Computed values

rev-vdW-DF2 run on HN(CH₃)₂(ads) → N(CH₃)₂(ads) + H(ads) on TiN(100) with mixed N/Ti termination finished: transition-state N–H bond length for the bond being broken = 1.53 Å, magnitude of the imaginary vibrational wavenumber at the saddle point, slab kept rigid = 406 1/cm, net adsorbate charge at the transition state from Bader analysis = -0.15 e, E_ZPE(TS) − E_ZPE(IS) = -0.20 eV
HSE06 on r2SCAN geometries run on excess Cu atom in non-crystalline Zr₂Al₂O₇, charge 0, mean over cells' lowest sites (remark: not checked against measurements; a learned potential made the glass; charge or spin leaves the guest in some cells; the glass settled further in some cells) finished: formation energy with μ_Cu set to the energy of an isolated Cu atom = -0.78 eV
PBEsol run on Mo₂N (dimolybdenum nitride) (space group No. 141), randomly distributed Si_Mo substitutional defects, 12.0 per 100 lattice sites, or 18% of the Mo sites (remark: the perfect host distorts too; even the perfect host changes shape in PBEsol, so it may not keep this structure; a cell changed shape, which a film might not allow) finished: typical Si–Si nearest-neighbor distance = 2.83 Å, typical shortest Si–N distance for each Si atom = 1.86 Å, typical shortest Si–Mo distance for each Si atom = 2.54 Å, typical N–N nearest-neighbor distance = 2.70 Å, typical shortest N–Mo distance for each N atom = 2.08 Å, typical Mo–Mo nearest-neighbor distance = 2.70 Å
LAK on r2SCAN geometries run on amorphous InGaZnO4 of low density (5.24 g/cm³), O atom (bonded to 2 Ga and 1 Zn; 3.87 Å from the defect) at an O vacancy holding one H (charge -1; as H on metal; the missing O was bonded to 1 Ga and 2 Zn; nearest metals Zn at 1.6 Å, Ga at 1.7 Å, Zn at 2.1 Å, Zn at 2.8 Å and Zn at 3.7 Å) (remark: such values missed their lab check; a learned potential made the glass; it may ionize in a larger cell; metals trap two of the electrons, and in HSE06 such forms are almost never as stable as charge +1) finished: electric quadrupole coupling constant C_Q of the O-17 nucleus = -4.47 MHz
B2GP-PLYP-D3(BJ)//ωB97X-D3(BJ) run on gaseous ZnCl(NiPr2), name: chloro(diisopropylamido)zinc (remark: not checked against measurements) finished: VIE = 7.79 eV, IP_ad = 7.53 eV, EA_ad = 0.36 eV, E(neutral) − E(anion) at the anion's equilibrium geometry = 1.60 eV
r2SCAN+rVV10 run on AlN(10-10) with Al-NH₂ and N-H surface groups, one on each top Al and N atom, reaction N-H* + N-AlEt2* → (N)2AlEt* + C2H6 (later ligand exchange; following N-H* + AlEt3 → N-AlEt2* + C2H6; the grafted Al is bonded to one N and one NH2 of the surface), 0.93 nm² cell finished: ZPE correction to the barrier = -0.12 eV, change in zero-point energy on reaction to the separated products = -0.08 eV
r2SCAN+rVV10 run on CF on the Si(100)-(2×1):H surface, one H on every dimer atom, coverage 0.85 per nm², reacted: its C on 2 Si, inserted into a surface bond, and in the surface 1 Si-Si bond opened finished: dispersion component of the adsorption energy from the nonlocal correlation functional = -0.11 eV
ωB97M-V/SMD//B3LYP-D4 with no outer waters and a literature proton hydration energy run on aqueous half-reaction [VOCl(OH)(H2O)2] + e⁻ ⇌ [VCl(OH)3(H2O)]⁻ (remark: this method missed its lab check; the method's mean absolute error on like measurements is 0.49 V) finished: standard redox potential (vs. SHE) = 0.23 V
r²SCAN run on corundum (aluminum oxide), C on the O site, charge +2, C1 symmetry, atom: the defect's C, with 2 O and 3 Al as neighbours finished: highest local vibrational mode (LVM) frequency with only this atom allowed to move = 821 1/cm, Einstein wavenumber along the intermediate principal axis (all other atoms fixed) = 691 1/cm, Einstein wavenumber along the softest principal axis (all other atoms fixed) = 573 1/cm
r2SCAN-D4//ωB97X-D3(BJ) run on the gas-phase reaction MoOCl4 + Si(NH2)(OSiH3)3 → Mo(OSi(OSiH3)3)(NH2)Cl4, second reactant: a molecular model of an amino group on oxide; surface modeled: silicon oxynitride (remark: not checked against measurements) finished: reaction enthalpy ΔH_r (298 K) = -19.9 kJ/mol
unimolecular rate theory on r2SCAN-D4//PBE0-D3(BJ) run on gaseous Pt(CH2CHCH2)2, 10 Pa in 100 Pa of N2 (remark: the same calculation in ωB97M-V missed its lab check on main-group rates) finished: log10 of an upper bound on the total one-step unimolecular decomposition rate in s⁻¹ at 100 °C = -17.5, log10 of an upper bound on the total one-step unimolecular decomposition rate in s⁻¹ at 200 °C = -9.6, log10 of an upper bound on the total one-step unimolecular decomposition rate in s⁻¹ at 300 °C = -4.4, log10 of an upper bound on the total one-step unimolecular decomposition rate in s⁻¹ at 400 °C = -0.8, conservative (lower-bound) decomposition temperature, total one-step unimolecular rate of 0.01 s⁻¹ = 365 °C
LAK on r2SCAN geometries run on amorphous oxide with a metal composition of In:Ga:Zn = 10:1:1, O atom (bonded to 3 In; 3.14 Å from the defect) at an O vacancy (charge +2; the missing O was bonded to 3 In; nearest metals In at 1.7 Å, In at 2.3 Å, In at 2.4 Å, In at 3.1 Å and In at 3.3 Å) (remark: such values missed their lab check; a learned potential made the glass; includes a lasting rearrangement of the glass) finished: electric quadrupole coupling constant C_Q of the O-17 nucleus = 3.61 MHz
r2SCAN+rVV10 run on rutile TiO2 with 2 Al for Ti and 1 O vacancy in 16 formula units, lowest arrangement found, (101) film at 0% biaxial strain, space group Fmm2 (remark: not checked against measurements; functionals give different space groups; for one orientation of the dopants) finished: avg. bond distance for Al = 1.901 Å, shortest Al bond length = 1.865 Å, effective coordination number (ECN) of aluminum = 5.9, maximum Al displacement from the ideal position = 0.07 Å, avg. bond distance for Ti = 1.936 Å, shortest Ti bond length = 1.752 Å
PBEsol run on Ni₂Al₃ (space group No. 164), randomly distributed Al vacancies, 6.0 per 100 lattice sites, or 10% of the Al sites finished: closest Ni···Ni contact = 2.39 Å, minimum interatomic distance r_min for Ni-Al pairs = 2.30 Å, closest Al···Al contact = 2.65 Å
B2GP-PLYP-D3(BJ)//ωB97X-D3(BJ) run on gas-phase ion-pair formation e⁻ + TiCp(OH) → TiCp⁺ + OH⁻ + e⁻ (remark: not checked against measurements) finished: 0 K thermochemical limit for the reaction = 9.31 eV
harmonic transition-state theory on optB88-vdW//rev-vdW-DF2 run on the reaction Al(C2H5)3Cl* → Al(C2H5)2Cl* + C2H5* on Al-terminated θ-CuAl2(001) (remark: the same calculation in rev-vdW-DF2 missed its lab check on barriers) finished: log10(k_f/s⁻¹) at 200 °C = 8.3, log10(k_f/s⁻¹) at 300 °C = 9.0, log10(k_f/s⁻¹) at 400 °C = 9.5, lg(k_rev/s⁻¹) at 300 °C, site-normalised, unit coverages = 4.3
ωB97M-V without VV10//ωB97X-D3(BJ) run on gaseous AlH3(NCMe), name: (acetonitrile)trihydridoaluminium (remark: not checked against measurements) finished: rotationally averaged electronic polarisability in the static limit = 9.67 Å^3
ωB97X-D3(BJ) run on gaseous Ta(NEt)Cl3⁺, doublet, cation of: trichloro(ethylimido)tantalum finished: zero-point vibrational energy = 1.973 eV
r2SCAN ΔSCF on r2SCAN+rVV10 geometries run on bare Cu(111) surface, O atom (bonded to C, and to Cu of the surface) of intact adsorbed acetone, coverage 1.14 per nm² (remark: not checked against measurements) finished: core-level O 1s binding-energy shift (relative to O bonded to C in gaseous acetone, after adding the adsorbate-free surface's work function) = -1.07 eV, initial-state part of the O 1s shift (relative to O bonded to C in gaseous acetone, after adding the adsorbate-free surface's work function) = 2.35 eV, final-state (screening) part of the O 1s shift (relative to O bonded to C in gaseous acetone, after adding the adsorbate-free surface's work function) = -3.42 eV
r²SCAN run on Ir (space group Fm-3m), free-standing 1.22 nm diameter [111] nanowire, 55 atoms per repeat, 300 K, current along the wire, by projection on atomic spheres finished: ballistic conductance fraction at undercoordinated sites = 74.0 %
r2SCAN+rVV10 run on amorphous SiO₂ with one OH group per six Si atoms (Si₃₆O₇₅H₆ model), reaction Si-OH + H2 → Si-H + H2O of one molecule with one Si-OH bond, at one 1.62 Å bond picked as typical, with the attacked Si bonded to 4 O, and the leaving O to 1 H and 1 Si at an angle of 124° to the bond (remark: the glass is a bond-switching model) finished: zero-point contribution to the precursor-state energy (referenced to the gas-phase molecule and pristine glass) = 0.08 eV, ZPE(TS) − ZPE(free gas) − ZPE(empty glass) = 0.12 eV, zero-point contribution to the reaction energy (referenced to the isolated molecule and the empty glass, by-product in the gas phase) = 0.16 eV
r2SCAN ΔSCF on HSE06 geometries run on GaN with Si₃N₄ films on its polar faces, N atom (bonded to 3 Si at 1.72 to 1.80 Å; 3.0 Å from the defect's centre; 4.2 Å into the amorphous Si3N4 from the interface at the Ga face (0001) of GaN) at an N vacancy (charge -1; 5.1 Å into the amorphous Si3N4 from the interface at the Ga face (0001) of GaN) in a stack (remark: atoms' shifts narrowly missed their lab check; one small model of the interface; includes a wider rearrangement of the stack) finished: N 1s core-level shift (CLS) referenced to the same atom in the defect-free cell = -0.93 eV
r2SCAN-D4//PBE0-D3(BJ) run on gas-phase reaction SiHMe(OEt)2 + NH3 → SiHMe(NH2)(OEt) + EtOH (remark: not checked against measurements; the barrier from the reactants' complex may be much higher) finished: enthalpy of activation at 298 K (one step, relative to separated reactants) = 102.6 kJ/mol
PBEsol ΔSCF on r2SCAN+rVV10 geometries run on α-cristobalite SiO2(101) with 4.9 single silanols per nm², O atom (in C12H15HfO; bonded to H and Hf; accepting 2 H bonds from O) of the adsorbed product of the step O-Hf(MeCp)2(OMe)* + H2O → O-Hf(MeCp)2(OH)* + MeOH (earlier: Hf(MeCp)2Me(OMe) binds at O-H and loses Me as CH4), coverage 0.61 per nm² (remark: not checked against measurements; the product may have lower forms) finished: O 1s CLS relative to O coordinated to 2 H in an isolated H₂O molecule = -2.37 eV
r2SCAN with semicore states run on amorphous In-Zn-O with In:Zn = 1:1, O atom (bonded to 2 In and 2 Zn at 2.02 to 2.20 Å) (the lower in coupling of 2 such), defect-free, quenched sample 1 (remark: such values missed their lab check; a learned potential made the glass) finished: electric quadrupole coupling constant C_Q of the O-17 nucleus = -3.26 MHz
HSE06 + transition-state theory with a kT/h prefactor run on regular O atom near the interface of amorphous Al2O3 on β-Ga2O3(-201), 1.0 Å into the amorphous Al2O3 from interface 2, total charge +1, reaction: O-H → H on another O, sought towards the channel's middle (remark: one path at one site in one model; not checked against measurements) finished: log10(k_forward [s⁻¹]), ZPE included, at 125 °C = 4.5, log10(k_forward [s⁻¹]), ZPE included, at 400 °C = 8.2, log10 of the reverse-reaction rate per second with zero-point vibrational energy correction, 125 °C = 8.2, log10 of the reverse-reaction rate per second with zero-point vibrational energy correction, 400 °C = 10.3
r2SCAN with half a core hole run on amorphous oxide with a metal composition of In:Ga:Zn = 5:1:6, mean spectrum of 32 random O atoms, defect-free, 1 eV broadening, energy scale calibrated to ZnO's measured peak (remark: such values missed their lab check; a learned potential made the glass) finished: E_onset (O K-edge, σ = 0.25 Mb) = 531.49 eV, center of gravity of the O K-edge absorption from 528 to 548 eV = 538.59 eV, photon energy at the only peak of the oxygen K-edge X-ray absorption spectrum = 534.8 eV
r2SCAN+rVV10 run on single Fe atom on freestanding 1H-WS₂ monolayer with two adjacent S vacancies in the top S layer, where it lands from above finished: Fe Bader charge = 0.36 e, Hirshfeld spin population of Fe, N↑ − N↓ = 2.77 μB, total spin moment M_tot = 2 μB, nearest-neighbor Fe–W distance = 2.43 Å
rev-vdW-DF2 run on an adlayer of C2H4 on Si-terminated IrSi(011) (axes b < a < c), 1.57 nm² cell finished: eΦ at an adsorbate coverage of 0.6 per nm² = 4.79 eV, average net Bader charge on each adsorbate at 0.6 nm^-2 = -0.71 e, eΦ at an adsorbate coverage of 4.4 per nm² = 4.24 eV, average net Bader charge on each adsorbate at 4.4 nm^-2 = -0.75 e, eΦ at an adsorbate coverage of 5.1 per nm² = 4.17 eV, average net Bader charge on each adsorbate at 5.1 nm^-2 = -0.76 e
HSE06 run on beta-gallium(III) oxide, Mg on the Ga site, charge +1, spin 1, on the Ga site with 6 O at a mean 2.00 Å, about C1 symmetry, nucleus: Ga with 4 O at 1.81 to 1.90 Å, 4.58 Å from the atom with the most spin (remark: the isotropic part lacks core polarization) finished: ⁶⁹Ga isotropic hyperfine coupling = -27.7 MHz, dipolar hyperfine coupling T(⁶⁹Ga) (A∥ = A_iso + 2T) = -0.35 MHz
ωB97M-V//ωB97X-D3(BJ) run on gaseous SiHF2Br, name: bromodifluorosilane finished: cation relaxation energy (E_relaxed − E_neutral geometry) = -0.51 eV
r2SCAN+rVV10 run on Ge-doped t-ZrO₂ (P42/nmc, 6.25% Ge on cation sites), clamped to the polar phase's (001) plane at +2% biaxial strain, in its own lowest orientation, one quasi-random Zr30Ge2O64 cell (remark: this method missed its lab check; the tetragonal cell is distorted, and is tetragonal only on average) finished: one third of the trace of the static dielectric tensor at fixed strain = 23.9, static permittivity normal to the film at fixed strain, with its fourfold axis in the film's plane = 27.5, lowest principal static dielectric constant at constant strain = 17.8, intermediate principal value of the clamped static dielectric tensor = 26.3, largest principal low-frequency dielectric constant, clamped (fixed strain) = 27.6